Relaxed structures from a DFT study of S on Sb's site at the Al core of the 30° Shockley partial in AlSb (F-43m)

They can include metastable forms and reference structures, such as a clean host or a free molecule. Learned potentials proposed many of the starting structures, and made any amorphous part.

The defect in the dipole's cell (Al288SSb287, charge +1), relaxed in r2SCAN:
576
Lattice="23.3494 -21.4254 1.0394 22.1577 21.4254 -0.9375 0 0 17.4789" pbc="T T T"
Sb 13.611 10.254 -0.4
Al 16.154 11.137 -0.263
Al 31.31 11.09 -0.311
Sb 18.735 6.687 -0.212
Sb 26.352 6.668 -0.162
Al 21.266 7.565 -0.177
Al 28.876 7.555 -0.22
Sb 21.232 10.238 -0.191
Sb 28.798 10.22 -0.234
Al 23.756 11.123 -0.186
Sb 16.181 13.821 -0.233
Al 18.722 14.701 -0.157
Al 26.273 14.686 -0.18
Sb 23.875 3.107 -0.091
Al 18.802 4.014 -0.14
Al 26.389 3.995 -0.12
Sb 23.756 13.798 -0.147
Sb 18.79 17.377 -0.063
Sb 26.3 17.36 -0.096
Al 24.004 0.434 0.04
Al 16.574 0.458 0.047
Al 21.329 18.282 -0.037
Sb 14.119 -0.489 0.136
Al 14.143 -3.171 0.3
Al 29.269 -3.12 0.252
Sb 31.91 -7.557 0.422
Sb 34.459 -3.901 0.416
Al 11.687 -6.871 0.499
Al 34.442 -6.608 0.524
Sb 11.713 -4.242 0.509
Sb 9.15 -7.672 0.658
Al 6.646 -3.158 0.772
Al 37.011 -3.041 0.913
Sb 6.698 -0.464 0.932
Al 4.25 0.482 1.045
Sb 44.898 -0.462 1.167
Al 42.398 0.447 1.234
Sb 4.608 3.14 1.319
Sb 37.17 -0.367 1.372
Al 7.177 4.011 1.393
Sb 7.236 6.691 1.495
Al 37.585 4.082 1.613
Sb 37.56 6.741 1.677
Al 9.789 7.55 1.701
Sb 12.441 3.075 1.825
Sb 35.054 3.341 1.829
Al 12.344 11.177 1.76
Sb 14.913 6.686 1.867
Al 32.664 7.565 1.929
Sb 32.598 10.228 1.875
Sb 17.43 10.251 1.935
Sb 10.438 -0.672 1.997
Al 14.969 4.008 1.952
Al 30.154 3.992 1.995
Sb 22.533 6.671 2.016
Sb 30.153 6.667 1.984
Al 17.45 7.573 1.958
Al 25.054 7.557 2.005
Sb 25.013 10.229 1.996
Al 19.964 11.132 1.991
Al 27.527 11.115 1.951
Sb 19.978 13.808 2.031
Sb 27.522 13.784 1.987
Al 22.505 14.698 2.049
Sb 32.746 -0.435 2.116
Sb 20.077 3.115 2.068
Sb 27.652 3.104 2.069
Al 22.599 3.999 2.08
Sb 22.56 17.374 2.142
Al 25.083 18.28 2.116
Sb 25.306 -0.458 2.221
Al 20.238 0.446 2.244
Al 27.818 0.433 2.181
Sb 17.731 -0.451 2.292
Al 12.822 0.449 2.253
Sb 20.4 -18.297 2.395
Al 22.921 -17.391 2.358
Sb 22.983 -14.715 2.442
Al 22.991 -6.688 2.449
Sb 22.93 -4.015 2.376
Al 17.878 -3.123 2.404
Al 25.453 -3.129 2.381
Al 17.939 -13.798 2.528
Al 25.515 -13.823 2.452
Sb 17.969 -11.134 2.532
Sb 25.545 -11.146 2.482
Al 28.079 -10.258 2.53
Al 20.492 -10.248 2.485
Sb 20.468 -7.576 2.466
Sb 28.074 -7.578 2.5
Al 15.424 -6.708 2.549
Sb 15.378 -4.034 2.5
Sb 30.568 -4.001 2.48
Al 33.093 -3.066 2.535
Al 30.607 -6.682 2.582
Al 10.4 -3.285 2.619
Al 35.034 0.778 2.625
Sb 33.165 -11.177 2.689
Al 12.941 -10.279 2.664
Sb 12.922 -7.623 2.711
Sb 35.715 -7.548 2.74
Al 7.875 -6.764 2.839
Sb 7.889 -4.1 2.905
Al 38.261 -6.685 2.978
Al 8.162 0.454 3.002
Sb 38.317 -4 3.069
Al 40.885 -3.14 3.169
Sb 3.08 -0.463 3.238
Al 0.587 0.457 3.301
Sb 41.144 -0.469 3.399
Al 38.649 0.407 3.504
Sb 8.501 3.081 3.562
Sb 38.802 3.109 3.749
Al 11.078 3.913 3.942
Sb 11.075 6.617 3.916
Al 36.234 7.567 3.864
Al 33.867 4.331 4.002
S 33.834 6.807 3.986
Al 13.61 7.557 4.028
Sb 13.611 10.253 3.97
Al 31.3 11.143 4.033
Al 28.825 7.571 4.128
Sb 28.795 10.239 4.125
Al 16.15 11.144 4.107
Sb 16.171 13.83 4.137
Sb 16.256 3.115 4.178
Sb 31.453 3.172 4.171
Al 18.792 4.004 4.234
Al 26.383 3.993 4.246
Sb 18.728 6.679 4.159
Sb 26.32 6.667 4.188
Al 21.26 7.562 4.194
Sb 21.231 10.238 4.178
Al 23.755 11.127 4.184
Sb 23.766 13.803 4.222
Al 18.713 14.702 4.218
Al 26.286 14.696 4.189
Al 31.555 0.445 4.329
Sb 23.873 3.105 4.274
Sb 18.77 17.379 4.318
Sb 26.342 17.375 4.271
Al 21.307 18.281 4.339
Sb 21.534 -0.46 4.416
Sb 29.047 -0.429 4.412
Al 24.038 0.433 4.395
Al 16.409 0.451 4.444
Sb 24.163 -18.29 4.538
Al 19.149 -17.399 4.596
Al 26.701 -17.387 4.552
Sb 26.776 -14.71 4.64
Al 21.726 -13.818 4.634
Sb 24.263 -7.574 4.642
Sb 19.143 -4.032 4.585
Sb 26.742 -4.009 4.589
Al 21.656 -3.133 4.551
Al 29.269 -3.102 4.631
Sb 13.879 -0.469 4.563
Sb 19.202 -14.719 4.673
Al 29.318 -13.824 4.709
Sb 21.75 -11.142 4.665
Sb 29.358 -11.14 4.728
Al 16.698 -10.294 4.729
Al 24.277 -10.251 4.663
Sb 16.679 -7.616 4.719
Al 19.196 -6.708 4.652
Al 26.794 -6.687 4.671
Al 14.1 -3.139 4.673
Sb 14.163 -11.203 4.826
Al 31.899 -10.25 4.849
Sb 31.916 -7.553 4.79
Sb 34.482 -3.899 4.78
Al 11.627 -6.693 4.877
Al 34.45 -6.608 4.89
Sb 11.592 -3.999 4.892
Sb 9.133 -7.62 5.011
Al 6.71 -3.163 5.138
Sb 6.976 -0.479 5.243
Al 35.095 0.779 5.231
Al 37.057 -3.076 5.259
Al 4.446 0.452 5.376
Sb 44.818 -0.462 5.562
Al 42.32 0.449 5.639
Sb 37.402 -0.437 5.715
Sb 4.638 3.125 5.679
Al 7.195 4.002 5.744
Sb 7.246 6.685 5.852
Al 37.616 4.078 5.958
Sb 37.56 6.738 6.006
Sb 35.097 3.321 6.111
Al 9.794 7.55 6.064
Al 32.643 7.574 6.099
Al 12.343 11.178 6.13
Sb 12.4 3.049 6.218
Sb 14.9 6.667 6.242
Sb 32.594 10.233 6.164
Al 14.946 3.983 6.331
Al 30.141 3.998 6.344
Sb 30.134 6.672 6.266
Al 17.441 7.563 6.329
Sb 17.426 10.243 6.301
Al 27.526 11.111 6.322
Sb 20.083 3.115 6.434
Sb 27.641 3.106 6.437
Al 22.604 3.999 6.449
Sb 22.534 6.671 6.385
Al 25.054 7.556 6.374
Sb 25.012 10.227 6.364
Al 19.961 11.126 6.36
Sb 19.981 13.803 6.396
Sb 27.516 13.778 6.362
Al 22.508 14.697 6.414
Sb 32.97 -0.37 6.479
Sb 22.568 17.374 6.5
Al 25.091 18.285 6.472
Sb 17.761 -0.457 6.592
Sb 25.273 -0.462 6.609
Al 20.261 0.446 6.575
Al 27.773 0.433 6.581
Al 22.906 -17.389 6.731
Sb 20.381 -18.296 6.77
Sb 22.976 -14.713 6.812
Al 17.936 -13.795 6.846
Al 25.508 -13.815 6.823
Sb 20.465 -7.576 6.841
Al 22.987 -6.691 6.821
Sb 15.38 -4.041 6.838
Sb 22.925 -4.018 6.751
Sb 30.596 -3.977 6.844
Al 17.88 -3.128 6.757
Al 25.446 -3.132 6.754
Al 12.666 0.43 6.805
Sb 17.968 -11.132 6.908
Sb 25.546 -11.137 6.851
Al 20.491 -10.248 6.853
Al 28.082 -10.249 6.901
Sb 28.084 -7.567 6.869
Al 15.429 -6.713 6.904
Al 30.62 -6.665 6.948
Al 33.128 -3.03 6.889
Al 12.942 -10.285 7.017
Sb 12.926 -7.63 7.003
Sb 33.167 -11.178 7.056
Sb 35.711 -7.549 7.112
Al 7.868 -6.774 7.222
Al 10.374 -3.281 7.195
Sb 7.866 -4.115 7.314
Al 38.256 -6.686 7.358
Sb 38.302 -4.001 7.463
Sb 3.124 -0.456 7.53
Al 40.865 -3.131 7.552
Al 0.625 0.458 7.617
Al 8.001 0.482 7.559
Sb 10.37 -0.664 7.811
Sb 41.051 -0.454 7.82
Al 38.546 0.475 7.965
Sb 8.462 3.111 7.954
Sb 38.78 3.149 8.141
Al 36.365 7.626 8.239
Al 11.055 3.928 8.325
Sb 11.065 6.628 8.29
Sb 33.862 6.724 8.304
Sb 13.612 10.253 8.339
Al 33.859 4.056 8.359
Al 13.606 7.559 8.399
Al 31.309 11.09 8.389
Sb 16.278 3.115 8.544
Sb 31.386 3.133 8.534
Sb 18.734 6.687 8.528
Sb 26.342 6.668 8.546
Al 28.864 7.555 8.487
Sb 21.231 10.239 8.549
Sb 28.796 10.219 8.489
Al 16.154 11.137 8.476
Sb 16.181 13.82 8.503
Al 31.601 0.469 8.62
Sb 23.874 3.107 8.646
Al 18.802 4.015 8.599
Al 26.387 3.996 8.621
Al 21.265 7.565 8.564
Al 23.755 11.124 8.555
Sb 23.755 13.798 8.594
Al 18.722 14.7 8.583
Al 26.272 14.686 8.561
Sb 26.299 17.361 8.644
Sb 29.096 -0.452 8.746
Sb 18.79 17.377 8.676
Al 21.329 18.283 8.704
Sb 21.491 -0.451 8.797
Al 24.003 0.434 8.778
Al 16.574 0.458 8.786
Sb 24.171 -18.29 8.897
Al 26.71 -17.39 8.907
Al 21.649 -3.122 8.922
Sb 14.119 -0.489 8.874
Al 19.14 -17.392 8.972
Sb 19.172 -14.713 9.027
Sb 26.778 -14.713 9
Al 21.705 -13.821 8.996
Sb 21.746 -11.145 9.034
Al 24.274 -10.255 9.033
Sb 24.263 -7.579 9.01
Al 19.198 -6.685 9.025
Al 26.793 -6.692 9.038
Sb 19.134 -4.012 8.956
Sb 26.741 -4.016 8.955
Al 14.143 -3.171 9.038
Al 29.27 -3.12 8.993
Al 29.322 -13.836 9.072
Sb 29.358 -11.15 9.095
Al 16.711 -10.247 9.104
Sb 16.682 -7.577 9.093
Sb 14.194 -11.133 9.2
Al 31.897 -10.255 9.216
Sb 31.911 -7.558 9.16
Al 11.687 -6.872 9.239
Sb 11.713 -4.243 9.245
Sb 34.465 -3.905 9.155
Al 34.443 -6.611 9.262
Sb 9.149 -7.672 9.363
Al 6.645 -3.158 9.514
Al 37.025 -3.063 9.651
Sb 6.697 -0.464 9.674
Al 4.248 0.482 9.786
Sb 44.896 -0.461 9.906
Al 42.396 0.449 9.971
Sb 37.192 -0.403 10.11
Sb 4.606 3.14 10.059
Al 7.175 4.009 10.134
Sb 7.233 6.69 10.235
Al 37.576 4.08 10.359
Sb 37.615 6.741 10.401
Al 9.786 7.548 10.441
Sb 35.071 3.257 10.55
Al 32.583 7.62 10.527
Al 12.342 11.174 10.5
Sb 12.441 3.074 10.565
Sb 14.915 6.686 10.608
Sb 32.577 10.274 10.568
Sb 10.438 -0.674 10.736
Al 14.97 4.008 10.692
Al 30.154 3.996 10.745
Sb 30.101 6.672 10.675
Al 17.454 7.573 10.701
Al 25.069 7.555 10.738
Sb 25.02 10.226 10.732
Sb 17.431 10.251 10.675
Al 19.966 11.131 10.733
Al 27.537 11.109 10.689
Sb 27.527 13.778 10.723
Sb 20.079 3.118 10.807
Sb 27.651 3.103 10.808
Al 22.602 4 10.819
Sb 22.544 6.673 10.752
Sb 19.978 13.808 10.772
Al 22.507 14.697 10.791
Sb 32.738 -0.456 10.859
Al 27.81 0.43 10.921
Sb 22.56 17.374 10.883
Al 25.084 18.278 10.858
Sb 25.3 -0.461 10.958
Sb 17.733 -0.447 11.031
Al 12.822 0.448 10.992
Al 20.241 0.449 10.982
Sb 20.394 -18.295 11.133
Al 22.915 -17.39 11.096
Sb 22.929 -4.015 11.114
Al 17.881 -3.119 11.143
Al 25.451 -3.131 11.119
Sb 22.971 -14.714 11.172
Al 17.967 -13.801 11.244
Al 25.505 -13.826 11.187
Sb 25.541 -11.148 11.22
Al 20.494 -10.245 11.223
Sb 20.471 -7.573 11.205
Sb 28.069 -7.585 11.238
Al 22.992 -6.688 11.187
Sb 15.379 -4.028 11.238
Sb 30.563 -4.014 11.219
Sb 17.977 -11.132 11.273
Al 28.075 -10.263 11.268
Al 15.424 -6.701 11.29
Al 30.603 -6.691 11.32
Al 33.089 -3.081 11.272
Sb 33.164 -11.179 11.428
Al 12.94 -10.282 11.418
Sb 12.925 -7.623 11.45
Al 10.402 -3.289 11.358
Al 35.052 0.715 11.358
Sb 35.714 -7.553 11.479
Al 7.885 -6.782 11.569
Sb 7.893 -4.114 11.638
Al 38.264 -6.698 11.719
Al 8.163 0.451 11.744
Sb 38.323 -4.019 11.81
Al 40.886 -3.142 11.91
Sb 3.078 -0.464 11.979
Al 0.584 0.458 12.041
Sb 41.15 -0.472 12.139
Al 38.654 0.399 12.245
Sb 8.5 3.078 12.302
Sb 38.8 3.102 12.491
Al 36.36 7.615 12.602
Al 11.078 3.911 12.682
Al 33.862 4.173 12.745
Sb 11.074 6.616 12.655
Sb 33.826 6.813 12.736
Sb 13.611 10.252 12.711
Al 13.61 7.556 12.768
Al 16.15 11.142 12.849
Al 31.31 11.133 12.775
Sb 16.259 3.117 12.918
Sb 31.423 3.099 12.913
Sb 18.738 6.681 12.9
Sb 26.33 6.668 12.928
Al 21.274 7.561 12.936
Al 28.839 7.567 12.868
Sb 21.238 10.237 12.918
Sb 28.802 10.235 12.865
Al 23.765 11.122 12.924
Sb 16.17 13.827 12.882
Al 26.295 14.689 12.928
Sb 23.876 3.108 13.013
Al 18.796 4.006 12.974
Al 26.386 3.994 12.987
Sb 23.772 13.8 12.961
Al 18.712 14.701 12.959
Sb 26.346 17.369 13.01
Sb 29.016 -0.466 13.15
Al 24.04 0.437 13.135
Al 31.514 0.402 13.067
Sb 18.769 17.378 13.06
Al 21.306 18.281 13.08
Sb 21.537 -0.452 13.156
Al 16.411 0.453 13.184
Sb 24.158 -18.289 13.276
Al 19.143 -17.398 13.337
Al 26.697 -17.388 13.292
Sb 19.152 -4.016 13.324
Sb 26.728 -4.026 13.327
Al 21.662 -3.123 13.291
Sb 13.881 -0.467 13.302
Sb 19.206 -14.718 13.413
Sb 26.766 -14.711 13.379
Al 21.725 -13.822 13.373
Al 29.31 -13.827 13.448
Sb 21.747 -11.145 13.405
Al 24.273 -10.257 13.402
Sb 24.257 -7.581 13.382
Al 19.213 -6.687 13.392
Al 26.786 -6.7 13.41
Al 14.101 -3.136 13.413
Al 29.253 -3.129 13.369
Sb 29.354 -11.144 13.467
Al 16.723 -10.249 13.469
Sb 16.7 -7.581 13.458
Sb 31.914 -7.558 13.529
Sb 34.481 -3.907 13.52
Sb 14.218 -11.157 13.566
Al 31.896 -10.254 13.588
Al 11.629 -6.694 13.617
Al 34.448 -6.614 13.629
Sb 11.594 -3.999 13.631
Sb 9.137 -7.627 13.75
Al 6.718 -3.178 13.877
Al 37.063 -3.098 13.999
Sb 6.978 -0.49 13.982
Al 35.111 0.714 13.974
Al 4.449 0.447 14.115
Sb 44.817 -0.461 14.303
Al 42.319 0.451 14.381
Sb 4.638 3.122 14.417
Sb 37.427 -0.47 14.457
Al 7.194 4.001 14.483
Sb 7.244 6.684 14.59
Al 37.603 4.083 14.693
Sb 37.625 6.744 14.763
Al 9.792 7.549 14.802
Sb 35.115 3.235 14.873
Al 12.342 11.178 14.87
Sb 12.401 3.049 14.958
Sb 14.902 6.667 14.981
Sb 30.097 6.676 15.048
Al 32.579 7.631 14.969
Sb 17.428 10.242 15.041
Sb 32.574 10.282 14.954
Al 14.947 3.983 15.07
Al 30.144 4 15.075
Sb 22.551 6.673 15.13
Al 17.444 7.562 15.067
Al 25.077 7.553 15.124
Sb 25.021 10.224 15.107
Al 19.964 11.125 15.099
Al 27.537 11.104 15.064
Sb 19.982 13.802 15.135
Sb 27.522 13.772 15.105
Sb 32.956 -0.395 15.208
Sb 20.086 3.118 15.175
Sb 27.643 3.103 15.177
Al 22.608 4 15.19
Al 22.511 14.696 15.152
Sb 22.569 17.373 15.239
Al 25.093 18.282 15.21
Sb 17.763 -0.452 15.333
Sb 25.269 -0.464 15.35
Al 20.264 0.449 15.316
Al 27.768 0.43 15.32
Sb 20.378 -18.294 15.511
Al 22.904 -17.389 15.473
Sb 22.925 -4.017 15.491
Al 17.883 -3.123 15.497
Al 25.445 -3.134 15.494
Al 12.666 0.429 15.545
Sb 22.97 -14.713 15.558
Al 17.975 -13.798 15.613
Al 25.502 -13.817 15.566
Sb 17.979 -11.129 15.646
Sb 25.542 -11.14 15.592
Al 28.078 -10.254 15.642
Al 20.496 -10.244 15.595
Sb 20.469 -7.573 15.581
Sb 28.079 -7.574 15.609
Al 15.43 -6.706 15.642
Al 22.99 -6.689 15.562
Sb 15.383 -4.034 15.579
Sb 30.587 -3.991 15.583
Al 33.118 -3.045 15.627
Al 12.94 -10.285 15.746
Sb 12.929 -7.628 15.744
Al 30.615 -6.675 15.688
Sb 33.165 -11.179 15.796
Sb 35.709 -7.549 15.854
Al 10.376 -3.283 15.935
Al 7.88 -6.793 15.971
Al 38.255 -6.688 16.104
Sb 7.872 -4.128 16.058
Sb 38.299 -4.003 16.214
Al 40.862 -3.131 16.294
Sb 3.125 -0.458 16.269
Al 8.002 0.48 16.296
Al 0.626 0.457 16.356
Sb 10.371 -0.666 16.55
Sb 41.052 -0.453 16.564
Al 38.547 0.478 16.705
Sb 8.462 3.11 16.692
Sb 38.782 3.153 16.873
Sb 11.065 6.628 17.028
Al 36.364 7.625 16.959
Al 11.055 3.928 17.064
Al 33.857 4.06 17.076
Sb 33.861 6.729 17.146
Al 13.606 7.559 17.137
Al 31.602 0.467 17.35
Sb 16.278 3.115 17.284
Sb 31.388 3.131 17.267
Sb 21.492 -0.451 17.538
Sb 29.096 -0.453 17.482
Sb 24.173 -18.291 17.636
Al 26.711 -17.391 17.646
Al 19.143 -17.39 17.718
Sb 26.779 -14.714 17.74
Sb 19.135 -4.012 17.697
Sb 26.741 -4.016 17.695
Al 21.649 -3.122 17.662
Sb 19.181 -14.712 17.801
Al 21.711 -13.82 17.754
Al 29.323 -13.836 17.811
Sb 21.748 -11.144 17.777
Sb 29.358 -11.149 17.835
Al 24.275 -10.254 17.775
Al 16.711 -10.247 17.835
Sb 16.683 -7.577 17.83
Sb 24.263 -7.578 17.752
Al 19.199 -6.685 17.763
Al 26.793 -6.692 17.779
Sb 14.194 -11.134 17.932
Al 31.897 -10.255 17.956
